Simulation summary

r2SCAN+rVV10 with HSE06 band edges gives H_{i} in SnTe (stannous telluride) [Pnma] (at the allowed chemical potentials that minimize its formation energy) (remark: further charges may be stable) a formation energy for EF in the middle of the band gap of 1.65 eV.
r2SCAN+rVV10 with HSE06 band edges gives Ba_{Sn} in Ba5SnTe6 [C2/m] (at the allowed chemical potentials that minimize its formation energy) (remark: Its formation energy is below zero at every Fermi level, so either the crystal takes up this defect in bulk, or a competing phase that would limit it isn't listed) a formation energy for EF in the middle of the band gap of -0.27 eV.
r2SCAN with HSE06 band edges predicts that La_{Ba} in BaAgScS3 [Pnma] (at the allowed chemical potentials that minimize its formation energy) has a formation energy for EF in the middle of the band gap of 1.13 eV.
r2SCAN+rVV10 with HSE06 band edges gives Se_{Zn} in MgZnSe2 [P3m1] (at the allowed chemical potentials that minimize its formation energy) (remark: further charges may be stable) a formation energy for EF in the middle of the band gap of 1.68 eV.